oxygen vacancy in low-density amorphous InGaZnO4 (4.75 g/cm³), site-averaged value by DD-PBE0 (remark: a learned potential made the glass; may be too deep; leaves out levels buried in the valence band, so may be too shallow) => occupied KS defect level relative to the CBM, charge state 0 -2.96 eV
an O vacancy holding one H in amorphous In-Zn oxide (In:Zn = 1:3), mean over 3 sites with 4 Zn around the site by DFT-HSE06 (remark: a learned potential made the glass; not checked against measurements; leaves out levels buried in the valence band; some of its traps are shallow in r2SCAN, and may ionise in a larger cell) => occupied KS defect level relative to the CBM, charge state -1 -0.76 eV
amorphous indium gallium zinc oxide (In:Ga:Zn = 2:1:1 in atomic ratio) with interstitial hydrogen, site-averaged value by DFT-HSE06 (remark: a learned potential made the glass; not checked against measurements; leaves out levels buried in the valence band, so may be too shallow; some of its traps are shallow in r2SCAN, and may ionise in a larger cell) => filled Kohn-Sham defect level relative to the conduction band minimum (charge -1, as a hydroxyl beside two trapped electrons) -0.78 eV
V_OH defect (one H inside an O vacancy) in a-In-Ga-Zn-O with In:Ga:Zn = 1:1:2, averaged over 3 sites with In1Zn2 surroundings by DFT-HSE06 (remark: a learned potential made the glass; not checked against measurements; leaves out levels buried in the valence band; some of its traps are shallow in r2SCAN, and may ionise in a larger cell) => occupied KS defect level relative to the CBM, charge state -1 -0.79 eV